Calculated properties

crystal & symmetry & theory & remark & computed electronic band gap [eV] \\
\hline
Ge$_5$Si$_3$ & P3m1 & HSE06 & doubtful: the step to a band edge, which was taken from another method's bands, may not hold here & 0.90 \\